Calculated properties

Formula & Case & Functional & Remark & ΔE$_{ads}$ before reaction (negative if bound) [eV] \\
\hline
Si$_{0.5}$Ge$_{0.5}$(100)-(2×1), with one H on each dimer atom & etch step Cl2(g) → Cl (on a further Si) + Cl (on a further Si), with the surface's Ge-Si and Ge-Si parted (the first reaction of Cl2 near the Ge-Ge back bond of (*Ge)2(*SiH)GeH), periodic surface cell, 1.22 nm² in area & RPBE//r2SCAN+rVV10 & not checked against measurements; one random arrangement of the alloy & 0.07 \\